Calculated properties

Formula; Space group; Method; Calculated band gap [eV]
AgKGeF₆; P312; HSE06; 5.01
Na₂Ge₂Se₅; Cmcm; HSE06; 2.61